| Formula | Space group | System | Method | Remark | Result |
|---|---|---|---|---|---|
| GaAl$_5$P$_3$As$_3$ | P3m1, No. 156 | -1% biaxial strain in the (0001) plane | r2SCAN+rVV10 | - | calculated E$_g$^dir 2.087 eV |
| Pt$_3$Pd$_4$NiSi$_8$ | Pm, No. 6 | -1.5% uniaxial strain along [100] | MACE-MPA-0 (machine-learned potential) | - | total energy per atom referenced to zero strain 1.959 meV/atom; uniaxial stress (tension positive) -2.902 GPa |
| Sb4S3Te3 | Immm | - | rSCAN | doubtful: it includes the strain energy of another functional's geometry | formation energy 0.16 eV atom⁻¹ |
| Zn4Te2SSe | Amm2 | at 4 GPa | HSE06@PBE | - | calculated E$_{gap}$ 1.90 eV |
| Mn$_2$Co$_2$Ta$_2$O$_9$ | P$\bar{3}$c1, No. 165 | - | PBE+U | - | formation energy -2.37 eV atom⁻¹ |
| ordered Mg$_{0.5}$Zn$_{0.5}$O | P3m1, No. 156 | - | PBEsol | - | ⟨ε$_∞$⟩ 3.770 |
| GeGa$_2$Te$_4$ | R$\bar{3}$m, No. 166 | -1.5% uniaxial strain along [0001] | rev-vdW-DF2 | - | volume 26.8 Å^3/atom |
| MoVS$_4$ | P$\bar{6}$m2, No. 187 | +3% biaxial strain in the (0001) plane | PBE+D3(BJ) | - | (0001) out-of-plane strain -0.993 % |
| B2 RuSi | - | - | PBEsol | - | volume 12.3 Å^3/atom |
| TaTi$_3$Si$_4$ | Pmmm, No. 47 | -1.6% uniaxial strain along [100] | PBEsol | - | volume 14.4 Å^3/atom |
| VAsO$_5$ | P$\bar{1}$, No. 2 | - | r2SCANh | - | calculated E$_{gap}$ 2.47 eV |
| MoC | P3m1, No. 156 | -1.5% biaxial strain in the (0001) plane | LDA | - | volume 11.3 Å^3/atom |